crystal & space group & system & lab value & method & remark & electron affinity [eV] \\
\hline
(11$\bar{2}$0) NaTiAsCl surface & R3m, No. 160 & 7.0 Å film & - & PBE & - & 3.12 \\
(110) Pb$_3$S$_2$Se surface & I4/mmm, No. 139 & 9.0 Å film & - & PBEsol & - & 3.64 \\
(11$\bar{2}$0) PbCdSSe surface & R3m, No. 160 & 4.0 Å film & - & HSE06@PBE & - & 3.17 \\
SnO (stannous oxide) & Pmn2$_1$, No. 31 & 2D form, 2 layers & SnO (P4/nmm): electron affinity = 3.8 eV (printed film about 4 nm thick, UPS) & rVV10 & - & 3.24 \\
WSTe & P6$_3$mc, No. 186 & 2D form, 2 layers & - & r²SCAN & doubtful & 3.01 \\
chalcopyrite CuInS2 & I-42d & (110) surface, 3.9 Å film & CuInS2 (chalcopyrite, I-42d): electron affinity = 4.04 eV & PBEsol & - & 4.02 \\
CrPS$_4$ (chromium phosphorus tetrasulfide) & C2/m, No. 12 & 2D form, 1 layer & - & rev-vdW-DF2 & - & 5.19 \\
(100) Mg$_2$SnSiN$_4$ surface & I$\bar{4}$, No. 82 & 4.7 Å film & - & HSE06 & - & 3.20 \\
CdHgTe2 & R3m & (11-20) surface, 7.0 Å film & - & r²SCAN & - & 3.96 \\
gallium aluminum arsenide (GaAl$_2$As$_3$) & I$\bar{4}$m2, No. 119 & (100)-oriented surface, 10.0 Å film & - & r²SCAN & - & 4.42 \\
cubic Ag2O & Pn-3m & (111) surface, 8.2 Å film & - & PBE+D3(BJ) & - & 4.46 \\
gallium aluminum arsenide (GaAlAs$_2$) & P3m1, No. 156 & (11$\bar{2}$0)-oriented surface, 8.0 Å film & - & PBE+D3 & - & 3.77 \\
As2Se3 & C2/m & sheet, 2 layers & - & LDA & - & 4.48 \\
InN (indium(III) nitride) & F$\bar{4}$3m, No. 216 & (110)-oriented surface, 8.8 Å film & InN (P63mc): electron affinity = 5.8 eV (approximate value) & PBEsol & - & 4.82 \\
(110) zincblende SiGe surface & - & 9.9 Å film, hydrogen-capped & - & HSE06@PBE & - & 3.17 \\
Tl3Cl2I & P-6m2 & (11-20) surface, 9.2 Å film & - & PBE0@PBE & - & 2.19 \\